Simulation summary

crystal & symmetry & case & theory & remark & result \\
\hline
CaYPd4Si2P2 & P4mm & +1% uniaxial strain along [110] & r2SCAN & - & DOS within ~0.2 eV of E_F 0.383 states/eV per atom; strain-induced change in total energy 0.504 meV per atom; uniaxial stress (tension positive) 0.949 GPa \\
MoNi7 & P-6m2 & - & MVS & - & DOS within ~0.2 eV of E_F 1.074 states/eV per atom \\
MoCo7 & P-6m2 & - & WC & - & DOS within ~0.2 eV of E_F 0.918 states/eV per atom; spin polarization ratio near the Fermi energy -27.85 %; maximum site-projected spin moment 1.584 μ_B \\
Ca2SrCuO4 & Cmmm & - & r2SCAN & - & DOS within ~0.2 eV of E_F 0.089 states/eV per atom \\
Nb2ZrSeTe5 & P3m1 & +2.4% biaxial strain in the (0001) plane & rev-vdW-DF2 & - & DOS within ~0.2 eV of E_F 0.697 states/eV per atom; average in-plane stress (σ_xx + σ_yy)/2 (tensile > 0) 2.367 GPa \\
CuO2F & C2221 & - & vdW-DF-C09 & - & DOS within ~0.2 eV of E_F 0.215 states/eV per atom \\
Hf2Zr2NbN5 & R-3m & on the lattice of Hf2Ti2NbN5 & optB86b-vdW & doubtful & DOS within ~0.2 eV of E_F 0.345 states/eV per atom \\
Pd3Cu7 & C2/m & +2.4% uniaxial deformation along [001], cell otherwise fixed & r2SCAN & - & DOS within ~0.2 eV of E_F 0.304 states/eV per atom; strain-induced change in total energy 5.762 meV per atom; uniaxial stress (tension positive) 5.799 GPa \\
NpOSe & P4/nmm & - & r2SCAN & doubtful: the cells may be in different spin or electronic states, so their differences needn't come from the stated change & DOS within ~0.2 eV of E_F 0.911 states/eV per atom; spin polarization ratio near the Fermi energy 98.84 %; maximum site-projected spin moment 3.182 μ_B \\
Zr2Co3Ni & R-3m & +1.5% biaxial strain in the (10-10) plane, other dimensions held & PBEsol & - & DOS within ~0.2 eV of E_F 1.306 states/eV per atom; strain-induced change in total energy 8.578 meV per atom; average in-plane stress (σ_xx + σ_yy)/2 (tensile > 0) 6.544 GPa \\
TiMo2Si2C5 & P3m1 & - & revTPSS & - & DOS within ~0.2 eV of E_F 0.433 states/eV per atom \\
NaAu3MnTe4 & P-43m & - & HSE06 & doubtful & DOS within ~0.2 eV of E_F 0.350 states/eV per atom \\